Computed values

compound	space group	system	method	result
monoclinic Ga3AlN3As	Pm, No. 6	+2.4% biaxial strain in (001), no Poisson relaxation	LAK	D(E) averaged from about 0.2 eV below to about 0.2 eV above E_F 0.024 states/eV per atom
Zr4InAl	P-6m2	-	rev-vdW-DF2	D(E) averaged from about 0.2 eV below to about 0.2 eV above E_F 0.988 states/eV per atom
hexagonal CaAuAs	P-6m2, No. 187	uniaxially strained by +4.5% along [1-100], zero transverse strain	DFT (PBEsol)	D(E) averaged from about 0.2 eV below to about 0.2 eV above E_F 0.290 states/eV per atom; mean Fermi speed 4.150 10⁵ m/s; strain energy 19.37 meV/atom; uniaxial tensile stress (negative in compression) 5.828 GPa
cubic NbW3	Fm-3m, No. 225	-	DFT (PBEsol)	D(E) averaged from about 0.2 eV below to about 0.2 eV above E_F 0.406 states/eV per atom; mean Fermi speed 8.122 10⁵ m/s; Voigt–Reuss–Hill shear modulus 130.5 GPa; E_VRH 340.3 GPa; C11 493.6 GPa; C12 187.6 GPa
tetragonal Ag2CoAl3	P4/mmm, No. 123	-	DFT-LDA	D(E) averaged from about 0.2 eV below to about 0.2 eV above E_F 0.399 states/eV per atom; electron spin polarization in an energy window around E_F -21.02 %; maximum site-projected spin moment 0.339 μB
cubic ScNi5	F-43m, No. 216	-0.8% (111) biaxial strain	HSE06 hybrid DFT	D(E) averaged from about 0.2 eV below to about 0.2 eV above E_F 0.721 states/eV per atom; strain energy 1.361 meV/atom; direction-averaged in-plane stress σ_ip (positive for tension) -2.466 GPa
orthorhombic GaAl2P3	Immm, No. 71	-	WC	D(E) averaged from about 0.2 eV below to about 0.2 eV above E_F 0.435 states/eV per atom
tetragonal AuAg2Zn	P4/mmm, No. 123	with the lattice vectors of AuCu2Zn	HSE06 hybrid DFT	D(E) averaged from about 0.2 eV below to about 0.2 eV above E_F 0.260 states/eV per atom; mean Fermi speed 10.82 10⁵ m/s
hexagonal Mg3CuNi2In3	P-62m, No. 189	-	optB88-vdW	D(E) averaged from about 0.2 eV below to about 0.2 eV above E_F 0.337 states/eV per atom
Mg3Zn2Cu	Cmmm	-	r2SCAN meta-GGA	D(E) averaged from about 0.2 eV below to about 0.2 eV above E_F 0.273 states/eV per atom
Ba3Ca	Pm-3m	-	DFT-LDA	D(E) averaged from about 0.2 eV below to about 0.2 eV above E_F 1.942 states/eV per atom; mean Fermi speed 2.426 10⁵ m/s
AuIn2Cu2Sb	R-3m	-	optPBE-vdW	D(E) averaged from about 0.2 eV below to about 0.2 eV above E_F 0.323 states/eV per atom